Simulation summary

crystal & system & functional & remark & result \\
\hline
clean Si(001)-2×1, strained by +1.5% in its plane & reaction AsH3(g) → AsH2* + H* (dissociative adsorption) at the two atoms of one dimer (bare Si and bare Si), 2.44 nm² cell & rev-vdW-DF2//r2SCAN+rVV10 & r2SCAN+rVV10 missed its lab check on barriers & E$_a$ (relative to the adsorbed state) 0.52 eV; transition-state energy relative to the separated reactants -0.33 eV; reverse activation barrier E$_a$(rev) 1.99 eV \\
β-phase Ga$_2$O$_3$(010) surface after hydroxylation, with areal densities of 5.8 nm⁻² for terminal OH and 5.8 nm⁻² for bridging OH & reaction O-GaMe2* → O-Ga(CH2)* + CH4 (hydrogen transfer between ligands; following O-H* + GaMe3 → O-GaMe2* + CH4; the grafted Ga is bonded to one O and one OH of the surface), A = 1.37 nm² per surface cell & r2SCAN+rVV10 & not checked against measurements; a lower path may exist; other bonds change too & activation barrier 2.74 eV; E$_b$,rev referenced to the adsorbed products 2.62 eV \\
amorphous Si$_3$N$_4$ surface with 4.3 NH$_2$ nm⁻² and 4.3 NH nm⁻² & reaction N-H* + Ru(PhEt)(Et-chd) → N-Ru(Et-chd)(PhEt·H)* (Ru(PhEt)(Et-chd) = (1-ethyl-1,4-cyclohexadiene)(ethylbenzene)ruthenium), A = 1.16 nm² per cell & ωB97M-V//r2SCAN+rVV10 & r2SCAN+rVV10 missed its lab check on barriers; a lower path may exist; crowded by its periodic images; its edge-sharing tetrahedra may be unusually reactive; one patch of a glass that a learned potential made; the adsorbed and transition states count from slightly different forms of the surface; the reference surface relaxed to a lower form; the slab has a lower form & activation energy E$_a$ referenced to the adsorbed state 2.42 eV \\
α-cristobalite SiO2(101) with 4.9 single silanols per nm² & etch step (*O)SiF3 + HF(g) → *OH + SiF4(g) (HF breaking the last Si-O back bond), 1.63 nm² cell & HSE06-D3(BJ)//r2SCAN+rVV10 with a ωB97M-V cluster correction & r2SCAN+rVV10 missed its lab check on barriers & forward barrier from the adsorbed state 1.28 eV; transition-state energy relative to the separated reactants 0.71 eV; reverse activation barrier with respect to the adsorbed final state 1.02 eV \\
amorphous Al$_2$O$_3$ film surface with an areal OH density of 7.2/nm² & reaction C3H9OSi* + H* → C3H10OSi at a full inhibitor layer of chlorotrimethylsilane (bound by SiMe3Cl + H* → SiC3H9* + HCl; 2.7 per nm²), A = 1.11 nm² per cell & rev-vdW-DF2//r2SCAN+rVV10 & r2SCAN+rVV10 missed its lab check on layers' densities and losses; one patch of a glass that a learned potential made; the slab has a lower form & activation energy 0.35 eV; heat of reaction at the DFT energy level (ΔE), to adsorbed products 0.22 eV; reaction energy to the separated products 1.11 eV; desorption energy E$_{des}$ of the gas-phase product 0.90 eV \\
Cu$_2$O(100) with 5.6 bridging OH/nm² (model of native copper oxide) & reaction Mo(CO)6 → Mo(CO)5* + CO, A = 1.43 nm² per cell & HSE06-D3(BJ)//r2SCAN+rVV10 & r2SCAN+rVV10 missed its lab check on barriers & activation energy E$_a$ referenced to the adsorbed state 1.23 eV; transition-state energy relative to the separated reactants 0.56 eV \\
Si0.5Ge0.5(100)-(2×1), with one H on each dimer atom & etch step (*Ge)2(*GeH)SiH + HF(g) → (*Ge)(*GeH)SiHF + *GeH (HF breaking the Si-Ge back bond), at the Si that starts bonded to H at 1.49, Ge at 2.38, Ge at 2.39 and Ge at 2.45 Å, whose 2.39 Å bond breaks, 1.22 nm² cell & r2SCAN+rVV10 & this method missed its lab check on barriers; one random arrangement of the alloy & forward barrier from the adsorbed state 1.58 eV; transition-state energy relative to the separated reactants 1.34 eV; backward barrier 1.82 eV; overall energy barrier (largest rise from any state to a later one) 1.58 eV \\
Ge(111) with a monolayer of H (one on each outermost Ge atom) & etch step (*Ge)3GeF + HF(g) → (*Ge)2GeF2 + *GeH (HF breaking the Ge-Ge back bond), simulation cell of 1.25 nm² & HSE06-D3(BJ)//r2SCAN+rVV10 with a ωB97M-V cluster correction & r2SCAN+rVV10 missed its lab check on barriers & forward barrier from the adsorbed state 2.22 eV; transition-state energy relative to the separated reactants 1.81 eV; backward barrier 1.48 eV \\
amorphous Ta$_2$O$_5$ film surface with an areal OH density of 4.7/nm² & reaction C3H9Si* + H2O → C3H10OSi + H* at a full inhibitor layer of (dimethylamino)trimethylsilane (bound by SiMe3(NMe2) + H* → SiC3H9* + C2H7N; 3.9 per nm²), A = 1.27 nm² per cell & ωB97M-V//r2SCAN+rVV10 & r2SCAN+rVV10 missed its lab check on layers' densities and losses; a higher saddle may lie on the way; one patch of a glass that a learned potential made; the slab has a lower form & activation energy E$_a$ referenced to the adsorbed state 1.86 eV; transition-state energy relative to the separated reactants 1.10 eV \\
clean monoclinic HfO$_2$(-111) surface & etch step *HfF + HF(g) → *HfF-F + H (on 1 O) (HF splitting its H-F bond; once the site has reacted with 1 HF), surface area of 1.31 nm² per cell & RPBE//r2SCAN+rVV10 & not checked against measurements; a higher saddle may lie on the way; the saddle covers only a later part of the step & activation energy from the initial state 0.16 eV; transition-state energy relative to the separated reactants -0.73 eV \\
otherwise H-covered GaN(0001) & reaction SiH4(g) + NH2* → NH(SiH3)* + H2(g) (exchange with a surface group; the two bonds swap partners) at a surface Ga atom, H on three top atoms in four, a neighbouring Ga bears H, 1.05 nm² cell & HSE06-D3(BJ)//r2SCAN+rVV10 & not checked against measurements; a higher saddle may lie on the way; the saddle covers only a later part of the step; the surface rearranged as it relaxed & activation energy from the start of the reaction path 1.28 eV; transition-state energy relative to the separated reactants -0.48 eV; E$_b$,rev referenced to the adsorbed products 0.39 eV \\